[r²SCAN] sodium lutetium sulfide (R-3m), P on the S site: spectral width of the emission at room temperature = 0.42 eV, HR factor of the defect = 20.6
[r²SCAN] RbLaSe2 (R-3m), As on the Se site: spectral width of the emission at room temperature = 0.37 eV, HR factor of the defect = 25.0
[r²SCAN+rVV10] potassium lutetium sulfide (R-3m), P on the S site: spectral width of the emission at room temperature = 0.39 eV, HR factor of the defect = 21.0
[r²SCAN+rVV10] ThSnI6 (P21/m), In on Sn's site: spectral width of the emission at room temperature = 0.42 eV, HR factor of the defect = 51.0